First-principles data

* H/Si(100)-(2×1) at 1 ML, one H on every dimer atom, with 3.4 per nm² of the H exchanged for F, one impact of a neutral 25 eV Ar atom, incident along the surface normal, on a trajectory passing 1.44 Å from the F atom 1.5 Å above the top and 1.75 Å from the Si atom at the top, substrate at 0 K, depth measured down from the topmost host atom, negative above it: r2SCAN molecular dynamics (remark: one trajectory, not a mean) change in potential energy ΔU at t = 1.2 fs -0.01 eV, change in potential energy ΔU at t = 7.1 fs 0.09 eV, change in potential energy ΔU at t = 13 fs 0.93 eV, change in potential energy ΔU at t = 19 fs 3.25 eV, change in potential energy ΔU at t = 25.4 fs 3.04 eV, change in potential energy ΔU at t = 32.1 fs 2.45 eV
* one N<sub>2</sub> molecule on suspended graphene with a pore of one removed hexagon (six atoms), at the saddle point for passage through the sheet: r2SCAN+rVV10 (remark: a lower path may be missing; the gas bonds to the opening on its way, and may stay there; the molecule can also react with the sheet) center-of-mass distance from the midplane of the sheet 1.33 angstrom, centre-of-mass distance from the centre of the defect measured parallel to the sheet 1.02 angstrom, acute angle between the molecule's axis and the sheet's normal 90 deg, net molecular charge (Bader) -0.12 e, closest N(molecule)···C(sheet) contact 2.15 angstrom, N–N separation within the guest molecule 1.124 angstrom
* alpha-Al<sub>2</sub>O<sub>3</sub>, Y–Zn complex (Y<sub>Al</sub>–Zn<sub>Al</sub>), charge +2, spin 3/2, about C1 symmetry, nucleus: Zn with 4 O at 1.88 to 2.05 Å, part of the defect, 2.49 Å from the atom with the most spin: r2SCAN on HSE06 geometries (remark: the ground state is unsure) quadrupole coupling constant of ⁶⁷Zn 32.5 MHz, integrated spin magnetization in the atom's Voronoi volume 0.048 electrons
* reaction Co(Me-amd)2* → Co(Me-amd)* + Me-amd* on Si-terminated CoSi2(111) precovered with 5.4 CH3 per nm², 1.49 nm² cell, Me-amd: N,N'-dimethylacetamidinate: harmonic transition-state theory on optB88-vdW//rev-vdW-DF2 (remark: the same calculation in rev-vdW-DF2 missed its lab check on clean surfaces' barriers; the surface itself rearranges; an adsorbed state may be short-lived; the barrier may be far too high, as the path may not begin at the reactant's lowest pose; the barrier may be far too high, as the top wasn't joined to the reactant; no saddle, as the path falls straight to the products; may be too fast, as any rise to the separated fragments isn't counted) log10 of the forward rate constant in s⁻¹ at 200 °C 10.6, log10 of the forward rate constant in s⁻¹ at 300 °C 11.0, log10 of the forward rate constant in s⁻¹ at 400 °C 11.3
* Ti2AlN [P63/mmc], Ag migration by the vacancy mechanism, on Al's site, paired with a vacancy of Al: RPBE on r2SCAN geometries (remark: the same calculation in r2SCAN missed its lab check; diffusion in real samples may be far faster) activation energy of diffusion with equilibrium vacancies, referenced to bulk Al 3.68 eV
* P-4m2 phase of InAlP<sub>2</sub> with zinc substituted for 3.12% of its aluminum atoms (3.4×10²⁰ dopants per cm³), ordered alloy, periodic dopants in charge state q = 0, undoped lattice parameters from r2SCAN, w/o SOC: r²SCAN (remark: not checked against measurements) Fermi energy measured down from the top of the valence band in the dopant-free host with as many holes and a uniform neutralizing background 0.151 eV
* an O vacancy with added H near the interface of amorphous HfO2 on amorphous InGaZnO4, 0.8 Å into the amorphous InGaZnO4 from interface 1: HSE06 (remark: one site in one model; one charge is only metastable; the passivant doesn't stay bonded at the defect; includes a wider rearrangement of the stack; this method missed its lab check) ε(+3/+2) − E<sub>VBM</sub>, a-InGaZnO<sub>4</sub> 5.26 eV
* tungsten at the coincidence-lattice interface of copper (111) with the nitrogen-terminated (0001) face of WC-type TaN, area per solute 0.66 nm², supercell with 4:3 surface cells, rotation angle 30°, in-plane strains in TaN of -0.6% and -0.6%: r²SCAN (remark: this method missed its lab check; an idealized interface, with no sites tried inside the TaN; the two sides sheared, so it depends on the coverage; the fracture surfaces are metastable) Rice-Wang change in work of separation per solute atom, solute on the TaN fracture surface (negative if embrittling) -0.49 eV, change in work of separation per unit area, solute on the TaN fracture surface -0.12 J/m^2